formula, method, a [Å], ρ [g/cc], mean NN distance [Å], average distance between Br and its 8 nearest neighbours [Å], observed
B2 potassium bromide, PBEsol, 3.921, 3.278, 3.396, 3.396, "KBr (cubic, Fm-3m): density 2.74 g/cm³ (single crystal, 298 K)"